First-principles data

mixed-dimer (2×4) reconstruction of otherwise bare InP(001), reaction AsH2C(CH3)3(g) + CH3* → AsHC(CH3)3* + CH4(g) (exchange with a surface group; the molecule's H atom bonds to the surface group's C atom, and the rest of the molecule stays on the surface) at a surface In atom, adjacent P-H group, surface supercell of 2.77 nm² / rev-vdW-DF2//r2SCAN+rVV10 (remark: not checked against measurements; a higher saddle may lie on the way; the barrier may be largely the molecule's release from another site) / activation barrier (from the adsorbed state): 1.64 eV / transition-state energy (relative to the separated reactants): 0.92 eV / reverse barrier (from the adsorbed products): 2.20 eV / overall barrier (largest rise from any state to a later one, desorption included): 1.64 eV